First-principles data

compound & symmetry & system & functional & remark & result \\
\hline
Mg13Mn & C2/m, #12 & - & LDA & not the ground state & average DOS within approximately ±0.4 eV of the Fermi level 0.501 states/eV per atom; spin polarisation near the Fermi level -24.05 %; maximum local spin moment 3.298 μB \\
MgLa2Sn9 & P4/mmm, #123 & V_Sn^{0} center (site 3 of 4), 24-atom supercell, referenced to the pure elements & PET-MAD-S 1.6 (machine-learned potential) & - & E_f 0.6 eV \\
beryllium diphosphide & C2/c, #15 & (001) slab, 7.5 Å thin film & WC & - & ionisation energy 4.4 eV \\
IrGe2 & Fm-3m, #225 & (110) slab, 4.2 Å thin film & LDA & - & average DOS within approximately ±0.2 eV of the Fermi level 0.592 states/eV per atom \\
ferroelectric orthorhombic zirconium dioxide & - & Cd_Zr center, 25% Cd-doped & WC & - & M_tot per cell 2 μB; maximum local spin moment 0.328 μB \\
CaNi4Si2 & I4/mcm, #140 & - & PBEsol & - & formation energy from the elements -0.6 eV per atom \\
MgAg3Ga3 & - & (10-11) film, about 13 Å thick (on the ordered crystal's own axes), with Zn for the outermost Ag & PBEsol & - & calculated band gap 0.0 eV \\
V3Cr5 & Cmmm, #65 & neutral antisite vanadium on the Cr sublattice (site 3 of 3), supercell of 32 atoms & r2SCAN & - & mean radial displacement of the defect's first coordination shell (positive outward) 0.023 Å; max. displacement of host atoms 0.026 Å \\
Ba2Al & P-62m, #189 & - & HSE06 & - & formation energy from the elements -0.1 eV per atom \\
RuAl6 & Cmcm, #63 & Pb_Al center (site 3 of 3), 1 in every 24 substituted & r2SCAN & - & average DOS within approximately ±0.4 eV of the Fermi level 0.273 states/eV per atom \\
Li2AlGaTeSe3 & P1, #1 & - & HSE06 & - & calculated band gap 3.1 eV \\
CsCuTiSe3 & P2_1/m, #11 & - & PBEsol & - & polycrystalline transverse sound velocity 1.900 km s⁻¹; elastic Debye temperature θ_D 215.5 K \\
orthorhombic perovskite scandium aluminate & - & Li_Al center, 1 in every 8 substituted & r²SCAN+rVV10 & doubtful: it includes the strain energy of another functional's geometry & substitutional energy 7.9 eV \\
Mg3Ag4Al & I4/mmm, #139 & Cd_Mg center (14-fold site), 1 in every 15 substituted & mBEEF & doubtful: it includes the strain energy of another functional's geometry & substitutional energy 0.5 eV \\
KBiSSe & R3m, #160 & S_Se^{0} center, supercell of 28 atoms & HSE06 & - & calculated largest gap near E_F 1.917 eV; calculated occupied-unoccupied gap 1.917 eV \\
Ta4Mn5NbNi2 & C2/m, #12 & - & r2SCAN & - & theoretical density 12.43 g/cm³; average distance from each atom to its closest neighbor 2.499 Å; lattice parameter a 8.218 Å; unit-cell edge length b 4.779 Å; unit-cell parameter c 8.652 Å; cell angle beta (conventional cell) 108.1 degrees \\